First-principles data

* tetragonal BaTi4O6 (P4/mmm, #123), neutral V_Ti defect (5-fold site), 33-atom cell: SOGGA11 density of states within about 0.4 eV of the Fermi level 0.388 states/eV per atom
* defect chalcopyrite HgGa2S4 (I-4, #82), neutral S_i defect, 35-atom cell: r2SCAN largest shift of a host atom 0.760 Å
* Ag3Cu (P4/nmm), Au substituting for Cu, 12.5% Au: r2SCAN lattice constant a 2.879 Å, lattice constant c 15.50 Å, mean distance from the doped site to its 13 nearest neighbours 2.792 Å, change in volume per atom 1.524 %
* tetragonal Pd8Cu (I4/mmm, #139): PBEsol (remark: without LO-TO splitting) highest zone-center phonon frequency 213 cm⁻¹
* Mg2HfTiN4 (P2/m): r2SCAN lattice constant a 5.351 Å, lattice constant b 3.099 Å, lattice constant c 5.357 Å
* Hg3Zn5SSe7 (Pm), neutral Zn vacancy (site 4 of 5), 32-atom cell, from the pure elements: rev-vdW-DF2 (remark: doubtful: it includes the strain energy of another functional's geometry) formation energy 2.58 eV
* (001) tetragonal Sc2NiAl4Ge2 surface (I4/mmm, #139), 9.3 Å film: HSE06 theoretical band gap 0.00 eV
* trigonal InB2P2As (P3m1, #156), Sb_As defect, 1 in 4: optB88-vdW (remark: doubtful: it includes the strain energy of another functional's geometry) substitution energy 0.74 eV
* orthorhombic K3F2Br (Immm, #71), Te_Br defect, 1 in 5: HSE06 lattice constant a 4.375 Å, lattice constant b 5.319 Å, lattice constant c 13.66 Å, mean distance from the doped site to its 8 nearest neighbours 3.585 Å, change in volume per atom 2.185 %
* (110) orthorhombic MgHf3N surface (Cmcm, #63), 6.3 Å film: HSE06 work function 3.35 eV
* rhombohedral K2HgGeI6 (R3, #146), Au_Hg defect, 1 in 4: r2SCAN lattice constant a 8.305 Å, lattice constant c 22.40 Å, mean distance from the doped site to its 3 nearest neighbours 2.676 Å, change in volume per atom -3.454 %
* (11-20) rhombohedral ordered PbSe0.4Te0.6 surface (R-3m, #166), 8.9 Å film: HISS theoretical smallest direct gap 1.663 eV